## otherwise bare AlN(112̄0) surface, reaction C2H5* + H* → C2H6(g) (recombinative desorption) at two bonded surface atoms (Al-C2H5 and N-H), simulation box cross-sectional area: 1.07 nm2
r2SCAN+rVV10 results
remark: charges from the smooth valence density
q_Bader(reacting N) at the TS: -2.18 e
q_Bader(reacting Al) at the TS: 2.39 e
q_Bader(reacting H) at the TS: 0.32 e
q_Bader(reacting C) at the TS: -0.55 e